Relaxed structures from a DFT study of interstitial H near the interface of SiO2 on Si(001) (model 2)

They can include metastable forms and reference structures, such as a clean host or a free molecule. Learned potentials proposed many of the starting structures, and made any amorphous part.

A periodic cell (H13O168Si334, charge -1), relaxed in HSE06:
515
Lattice="12.1738 12.1738 0 -12.1738 12.1738 0 0.0833 -0.0539 29.9199" pbc="T T T"
H -0.074 8.156 0.07
H -0.075 20.335 0.075
Si -3.125 6.938 0.23
Si -3.125 19.112 0.23
Si -5.144 10.744 0.553
Si 7.026 10.738 0.555
Si 4.106 5.253 0.683
O -4.334 7.925 0.688
O 7.835 7.914 0.698
Si 4.105 17.421 0.689
Si -11.24 12.574 0.835
Si 0.933 12.575 0.841
O -3.567 17.734 0.948
O -3.579 5.568 0.956
Si -2.122 3.005 1.108
O 3.891 6.801 1.086
Si -1.027 7.744 1.113
Si -2.118 15.179 1.124
O 3.888 18.97 1.09
Si -1.029 19.92 1.115
Si 0.012 4.093 1.235
O -10.129 11.423 1.167
O 2.046 11.426 1.173
H -8.645 13.398 1.167
H 3.528 13.395 1.17
Si -7.259 13.928 1.245
Si 4.915 13.924 1.25
Si 0.014 16.269 1.249
Si -1.261 11.634 1.288
Si 10.912 11.634 1.283
O 2.99 9.1 1.905
O 2.989 21.271 1.906
Si -4.859 8.843 1.959
Si 7.312 8.839 1.965
Si -6.017 12.224 2.228
Si 6.154 12.217 2.232
Si 1.131 2.333 2.305
Si -3.439 4.586 2.257
Si 1.132 14.507 2.314
Si -3.437 16.763 2.261
Si 3.546 7.653 2.434
Si -7.43 15.933 2.38
Si 4.742 15.928 2.386
Si 3.546 19.825 2.436
Si -0.126 6.062 2.483
Si -1.178 9.645 2.487
Si -9.658 10.56 2.472
Si 2.517 10.561 2.476
Si -2.246 13.317 2.508
Si 9.925 13.318 2.497
Si -0.127 18.241 2.489
Si -1.181 21.821 2.488
Si -6.581 8.006 3.524
Si 5.589 8.006 3.529
Si -3.142 9.188 3.636
Si 9.03 9.187 3.639
Si -7.814 11.497 3.623
Si 4.358 11.492 3.632
Si 7.936 12.828 3.65
Si -5.435 16.446 3.553
Si 6.74 16.441 3.553
Si 2.959 3.005 3.683
Si 1.795 6.676 3.712
Si -4.24 12.834 3.654
Si 2.959 15.174 3.692
Si 1.795 18.849 3.717
Si -1.901 5.455 3.84
Si 0.639 10.218 3.845
Si -1.901 17.632 3.845
Si 0.638 22.391 3.842
Si -0.524 1.811 3.884
Si -0.521 13.985 3.894
Si -6.039 6.125 4.904
Si 6.134 6.127 4.91
Si -7.228 9.721 5.027
Si 4.942 9.715 5.037
Si -3.677 10.995 5.031
Si 8.494 10.991 5.033
Si -8.489 13.341 4.978
Si 3.682 13.335 4.987
Si 7.313 14.644 4.999
Si -4.861 14.652 5.003
Si 2.397 4.838 5.053
Si -2.535 7.351 5.055
Si 0.055 12.103 5.144
Si 2.393 17.008 5.059
Si -2.536 19.525 5.061
Si 0.051 24.277 5.136
Si -1.199 3.65 5.169
Si 1.226 8.426 5.181
Si -1.198 15.828 5.174
Si 1.224 20.6 5.18
Si 4.294 5.48 6.314
Si 4.297 17.649 6.31
Si -4.316 6.703 6.412
Si -0.672 7.888 6.439
Si -9.063 9.093 6.404
Si 3.107 9.092 6.417
Si -5.465 10.367 6.415
Si 6.709 10.356 6.421
Si -1.833 11.541 6.414
Si 10.34 11.534 6.412
Si -10.273 12.739 6.415
Si 1.9 12.734 6.432
Si -6.683 14.008 6.356
Si 5.496 13.994 6.356
Si -3.059 15.209 6.439
Si 9.115 15.199 6.433
Si -4.317 18.876 6.419
Si -0.671 20.057 6.442
Si 0.624 4.275 6.485
Si 0.622 16.444 6.498
Si -6.07 12.196 7.745
Si -7.284 15.838 7.721
Si 4.894 15.826 7.709
Si 3.688 19.445 7.741
Si 1.26 2.404 7.761
Si -3.669 4.868 7.763
Si -0.027 6.089 7.817
Si 3.686 7.27 7.754
Si -4.892 8.535 7.768
Si 7.282 8.527 7.782
Si -1.231 9.73 7.786
Si -9.684 10.92 7.766
Si 2.491 10.917 7.788
Si 6.1 12.18 7.751
Si -2.428 13.37 7.77
Si 9.74 13.358 7.768
Si 1.255 14.571 7.78
Si -3.668 17.049 7.777
Si -0.028 18.262 7.826
Si -1.235 21.896 7.787
Si -0.579 1.784 9.1
Si 3.073 3.043 9.11
Si -1.852 5.461 9.148
Si 1.834 6.717 9.121
Si -6.703 7.918 9.128
Si 5.469 7.912 9.145
Si -3.067 9.13 9.121
Si 9.113 9.111 9.137
Si 0.624 10.335 9.12
Si -7.877 11.573 9.112
Si 4.303 11.559 9.138
Si 7.926 12.74 9.122
Si -4.246 12.774 9.12
Si -0.588 13.96 9.13
Si 3.088 15.202 9.105
Si -5.482 16.43 9.135
Si 6.696 16.415 9.121
Si 1.846 18.889 9.114
Si 0.63 22.504 9.102
Si -1.851 17.638 9.166
Si -1.227 3.598 10.449
Si 2.471 17.041 10.43
Si 2.444 4.877 10.452
Si -6.063 6.096 10.461
Si 6.107 6.101 10.492
Si -2.452 7.322 10.472
Si 1.228 8.536 10.506
Si 4.884 9.745 10.513
Si -7.294 9.761 10.481
Si 8.526 10.928 10.507
Si -3.641 10.958 10.488
Si 0.025 12.138 10.513
Si -8.501 13.38 10.475
Si 3.675 13.371 10.493
Si -4.87 14.58 10.479
Si 7.293 14.553 10.461
Si -1.226 15.782 10.477
Si -2.44 19.489 10.507
Si 1.236 20.71 10.494
Si 0.029 24.314 10.478
Si 0.598 4.254 11.772
Si 4.269 5.486 11.816
Si -4.258 6.73 11.838
Si -0.644 7.952 11.832
Si -9.117 9.188 11.849
Si -5.471 10.376 11.833
Si 10.387 11.508 11.839
Si -10.312 12.738 11.843
Si -6.688 13.963 11.85
Si 9.124 15.128 11.8
Si -3.058 15.177 11.848
Si 0.638 16.428 11.755
Si 4.293 17.651 11.799
Si -0.606 20.115 11.848
Si 3.044 9.177 11.872
Si 6.712 10.323 11.885
Si -1.812 11.527 11.871
Si 1.865 12.738 11.875
Si 5.496 13.945 11.864
Si -4.257 18.903 11.875
Si 1.234 2.429 13.106
Si -3.673 4.819 13.068
Si -0.076 6.081 13.095
Si 1.26 14.626 13.119
Si -0.01 18.23 13.093
Si 3.712 19.509 13.114
Si 3.691 7.334 13.155
Si -4.81 8.605 13.198
Si -2.452 13.339 13.215
Si 9.71 13.296 13.185
Si -7.271 15.823 13.151
Si 4.92 15.822 13.152
Si -3.656 17.039 13.157
Si 7.384 8.564 13.289
Si -1.199 9.737 13.304
Si 2.432 10.939 13.346
Si -9.725 10.956 13.319
Si -6.126 12.136 13.253
Si 6.034 12.102 13.266
Si -1.173 21.919 13.292
Si 1.758 6.756 14.345
Si -0.587 1.786 14.426
Si -1.912 5.42 14.443
Si -0.563 14.016 14.448
Si 1.835 18.921 14.351
Si 3.066 3.017 14.451
Si -6.635 7.957 14.486
Si 3.098 15.211 14.468
Si 6.754 16.421 14.51
Si -5.471 16.452 14.534
Si -1.835 17.68 14.462
Si 5.517 7.912 14.555
Si -4.297 12.716 14.592
Si 7.883 12.658 14.582
Si -3.036 9.179 14.688
Si 0.583 10.365 14.75
Si -7.893 11.5 14.727
Si -2.938 21.295 14.708
Si 0.634 22.527 14.733
Si 4.266 11.474 14.758
Si 2.343 4.913 15.604
Si 2.581 17.159 15.651
Si -1.286 3.562 15.755
Si -5.804 6.193 15.78
Si -2.777 7.116 15.839
Si 7.38 14.578 15.829
Si -1.179 15.837 15.767
Si 5.955 6.046 15.91
Si -8.517 13.454 15.928
Si 3.655 13.453 15.932
Si -4.786 14.634 15.85
Si -2.493 19.343 15.927
Si 1.316 20.574 15.947
Si -0.024 0.138 15.984
Si 1.107 8.361 15.951
Si -0.018 12.349 15.993
Si 4.846 9.533 16.132
Si -7.25 9.582 16.092
Si 8.504 10.938 16.123
Si -3.664 11.011 16.139
O -4.3 6.653 16.407
Si 0.5 4.434 16.925
Si 0.656 16.705 16.933
H -4.261 18.645 16.918
Si 3.881 5.963 16.976
Si 4.262 18.208 16.988
Si -0.718 7.275 17.11
Si -0.485 19.551 17.052
Si 10.098 12.415 17.213
Si -2.06 12.49 17.214
Si 5.542 14.144 17.17
Si -6.639 14.18 17.177
Si 9.307 14.726 17.174
Si -2.815 14.826 17.156
O -5.202 18.45 17.174
Si 3.13 8.22 17.28
Si -10.392 13.093 17.311
Si 1.79 13.119 17.325
Si 3.31 20.413 17.257
Si 6.757 9.933 17.536
Si -5.396 10.003 17.527
O -0.103 5.832 17.562
O 0.107 18.108 17.586
O -6.948 15.531 18.018
O 5.326 15.506 18.034
H -10.025 11.972 18.211
H 2.161 11.998 18.222
O 5.968 13.008 18.237
O -6.207 13.059 18.263
O -0.756 20.346 18.448
Si 1.419 2.992 18.489
O -0.852 8.043 18.528
Si 1.481 15.215 18.492
O -3.059 3.318 18.641
O -3.038 15.561 18.629
Si 4.182 4.409 18.666
Si 4.298 16.584 18.662
O 2.955 8.486 18.898
O 3.048 20.68 18.866
Si -6.165 11.637 19.008
Si 6.008 11.591 18.997
O 2.92 15.799 19.011
O 2.833 3.585 19.063
O -2.221 10.17 19.114
O 9.897 10.149 19.177
Si -4.898 8.436 19.341
O -3.351 7.885 19.42
Si 7.346 8.41 19.36
Si 10.48 11.639 19.378
Si -1.67 11.669 19.361
O -3.293 19.977 19.356
O -5.915 7.162 19.491
Si -1.931 8.653 19.534
Si -1.893 20.792 19.474
O 4.527 11.333 19.618
O -7.643 11.364 19.621
O 6.234 7.261 19.667
O 0.415 2.907 19.758
O -0.106 11.701 19.833
O 0.514 15.149 19.793
O -0.13 23.859 19.855
O 4.855 4.99 20.012
O 4.916 17.121 20.056
O -5.12 11.727 20.248
O 7.036 11.713 20.246
Si -3.259 15.402 20.225
Si 8.886 15.367 20.242
Si 2.902 8.303 20.507
H 7.285 9.299 20.54
O -4.256 14.165 20.49
O 7.867 14.157 20.538
Si 2.954 20.486 20.469
H -5.122 9.252 20.555
O -2.526 12.232 20.617
O 9.627 12.258 20.61
Si 5.398 18.547 20.632
Si 5.342 6.376 20.677
O -9.858 12.186 20.79
O 2.33 12.183 20.798
O -1.839 15.083 20.924
O 1.46 20.057 20.91
O -1.183 20.781 20.92
O -1.883 2.883 20.973
O -3.935 4.497 20.962
O 3.999 7.226 21.034
O 1.4 7.909 20.953
O -1.226 8.67 20.977
Si 3.649 11.244 20.963
Si -8.532 11.259 20.96
Si 8.105 12.633 21.013
Si -4.042 12.652 21.003
O -3.931 16.671 20.985
O 4.082 19.431 20.986
Si -0.298 2.75 21.185
O -8.938 9.723 21.19
O 3.221 9.715 21.206
Si -11.435 12.106 21.164
Si 0.752 12.109 21.155
Si -0.26 14.945 21.182
Si -0.012 7.917 21.733
O 0.18 13.496 21.742
Si 0.038 20.059 21.682
O 0.17 1.318 21.764
O -0.499 6.385 21.837
O -0.432 18.522 21.801
O -5.849 6.005 21.918
O -5.932 18.095 21.957
O -7.647 11.706 22.228
O 4.538 11.687 22.229
O 0.12 3.863 22.263
O 0.618 10.99 22.285
O 0.124 16.011 22.316
Si -4.852 16.932 22.303
Si 7.346 16.967 22.292
O 0.632 23.167 22.302
H -4.211 12.524 22.452
H 7.946 12.476 22.46
O -5.57 15.539 22.749
O 6.582 15.607 22.753
Si -0.176 5.279 22.952
Si -0.172 17.449 22.959
O 0.121 20.796 23.134
O 0.088 8.645 23.186
Si 0.044 22.36 23.547
O -3.914 5.218 23.569
Si 0.037 10.222 23.559
O -3.956 17.38 23.585
O 1.14 5.769 23.727
O 4.98 13.734 23.72
O 10.707 10.714 23.806
O -1.469 10.762 23.812
Si -7.584 12.159 23.767
Si 4.604 12.171 23.759
O -7.205 13.72 23.761
O 1.128 17.949 23.753
O -1.356 5.269 24.039
O -1.388 17.469 24.006
Si -6.068 14.797 24.097
Si 6.104 14.817 24.081
O -9.031 11.898 24.437
O 3.16 11.923 24.442
Si -2.758 4.78 24.62
O -6.468 11.364 24.607
O 5.721 11.391 24.613
Si -2.773 16.966 24.616
O -2.639 3.169 24.749
O -3.972 10.631 24.792
O 8.204 10.612 24.794
O 7.318 14.039 24.835
O -2.646 15.355 24.757
O 0.972 10.506 24.855
O -4.86 14.029 24.87
O 0.968 22.632 24.857
O 3.22 5.227 25.033
O 5.597 6.349 24.968
O -5.845 8.86 24.974
O 6.307 8.872 24.97
Si -2.457 11.1 25.043
Si 9.721 11.08 25.032
O 3.215 17.398 25.048
O 5.595 18.515 24.968
O -6.716 15.913 25.054
O 5.448 15.902 25.07
Si 1.636 5.399 25.201
O -2.53 12.714 25.246
O 9.643 12.698 25.216
Si 1.632 17.574 25.221
Si -5.454 10.377 25.356
Si 6.718 10.383 25.356
Si 8.821 14.078 25.446
Si 4.731 5.091 25.496
Si -9.802 10.961 25.492
Si 2.383 10.988 25.494
Si -3.353 14.092 25.467
Si 4.727 17.26 25.506
O 0.972 3.974 25.635
O 0.959 16.152 25.65
Si -6.14 7.585 25.899
Si 6.028 7.595 25.896
O -8.875 9.701 25.903
O 3.297 9.716 25.898
O -2.997 5.455 26.077
O -2.996 17.649 26.072
O 1.253 6.617 26.203
O -1.872 10.191 26.242
O 10.306 10.188 26.244
O 1.256 18.792 26.223
O -9.274 14.605 26.577
O 2.894 14.622 26.584
O 7.353 7.243 26.749
Si 1.374 2.907 26.791
O -4.819 7.223 26.753
Si 1.365 15.084 26.803
O 0.44 1.56 26.852
O -7.336 7.896 26.937
O 4.829 7.898 26.932
O -10.057 11.744 26.878
O 2.13 11.762 26.885
O 0.436 13.735 26.86
O -5.524 10.542 26.984
O 6.648 10.543 26.985
O -3.399 14.396 27.05
O 8.765 14.372 27.031
O 4.728 5.135 27.112
O 4.735 17.314 27.121
H -8.556 14.817 27.178
H 3.609 14.812 27.196
Si -3.911 6.006 27.293
Si -8.453 8.989 27.3
Si 3.714 8.995 27.293
Si -3.914 18.197 27.287
O -0.17 8.503 27.508
O -0.161 20.682 27.521
Si 1.074 7.428 27.592
Si -1.055 9.876 27.586
Si 1.079 19.605 27.611
Si -1.055 22.051 27.591
Si -11.282 12.4 27.688
Si 0.894 12.402 27.693
O -4.88 16.98 27.767
O 7.298 16.964 27.778
O 2.407 8.293 27.93
O -0.17 11.204 27.871
O 2.417 20.463 27.946
O -0.181 23.385 27.877
O -6.75 15.078 28.098
O 5.412 15.076 28.105
O 1.159 3.695 28.168
O 1.145 15.868 28.182
Si -6.412 16.67 28.157
Si 5.762 16.664 28.166
O -7.757 10.036 28.334
O 4.411 10.035 28.331
O -6.688 12.455 28.292
O 5.48 12.452 28.296
Si -6.349 10.859 28.37
Si 5.821 10.856 28.37
O -3.042 6.572 28.543
O -2.883 12.331 28.535
O 9.283 12.324 28.533
O -3.048 18.757 28.541
Si -3.303 13.892 28.564
Si 8.864 13.885 28.552
O 0.905 6.279 28.738
O -2.173 9.791 28.777
O 0.908 18.455 28.756
O -2.177 21.96 28.779
Si -6.323 13.836 29.06
Si 5.846 13.832 29.063
O -10.9 12.898 29.184
O 1.27 12.898 29.19
Si 1.3 4.795 29.317
O -4.731 13.976 29.308
O 7.439 13.976 29.299
Si 1.299 16.968 29.33
O -2.325 2.65 29.421
O -2.32 14.825 29.437
Si -2.779 11.092 29.61
Si 9.39 11.088 29.611
O -6.702 17.292 29.608
O 5.475 17.288 29.617
O 2.861 4.747 29.795
O 2.863 16.913 29.796
